Calculated properties

Task: estimate the GGA-PBEsol result for CdPtF6 (P-31c) (remark: without LO-TO splitting).
Answer: highest phonon wavenumber at q = 0 (without LO–TO splitting) 625 cm-1